| Crystal | System | Functional | Remark | Harmonic O-H stretch wavenumber [cm-1] | O-H bond length [Å] | Bader charge of H [e] |
|---|---|---|---|---|---|---|
| H interstitial in low-density amorphous InGaZnO4 (4.75 g/cm³) | charge +1, as a hydroxyl whose O is bonded to Ga at 1.89 Å, In at 2.17 Å, with the next O 1.91 Å from H | r²SCAN | a learned potential made the glass; this method's wavenumbers just missed their lab check | 3516 | 0.977 | 0.63 |